MN15-L gives Hg3BiI3 (Pm) (-4.5% uniaxial strain along [010]) a calculated band gap of 0.0 eV.
GGA-PBEsol gives ordered Rb0.5Na0.5CuH2 (No. 216) a calculated band gap of 1.6 eV.
DFT-LDA gives VNa2CsSe4 (No. 121) a calculated band gap of 0.9 eV.
DFT-LDA gives Zn2Ta2C (No. 166) a calculated band gap of 0.0 eV.
HSE predicts that HfSiO4 (I41/amd) has a calculated band gap of 7.2 eV. Experimentally, HfSiO4 (amorphous) has a band gap of 6.0 eV.
r²SCAN predicts that Au2Ge3 (No. 194) has a calculated band gap of 0.0 eV.
sX-LDA predicts that HfCs2Br5I (No. 107) (+2% equibiaxial strain in (110)) has a calculated band gap of 3.3 eV.
rev-vdW-DF2 predicts that GaBr2 (No. 12) has a calculated band gap of 2.1 eV.
evGW0@r²SCAN predicts that VNb3O8F4 (No. 25) (at the lattice parameters of TaNb3O8F4) has a calculated band gap of 3.3 eV.
HSE gives ordered CdS0.6Se0.4 (No. 71) (+0.75% shear deformation between [001] and [100]) a calculated band gap of 0.6 eV.
HSE predicts that Ga4Al3N3As4 (Imm2) has a calculated band gap of 0.7 eV.
HSE06+D3(BJ) gives NbS2 (No. 166) (ε = -3% along [11-20], all other strain components zero) a calculated band gap of 0.0 eV. In experiments on unstrained NbS2 (2H, P63/mmc), the band gap is 0 eV (a metal, no gap).
ωB97X predicts that C10H7N3 (No. 2) has a calculated band gap of 8.2 eV.
r²SCAN+rVV10 gives SbScSeTe2 (R3m) a calculated band gap of 0.4 eV.
HSE06+D3(BJ) gives C6H21GaN3P (No. 9) (remark: doubtful: the cell isn't fully relaxed) a calculated band gap of 5.9 eV.
HSE gives Ge2ZnS2Te (No. 164) (at the lattice parameters of Ge2SnS2Te) a calculated band gap of 0.5 eV.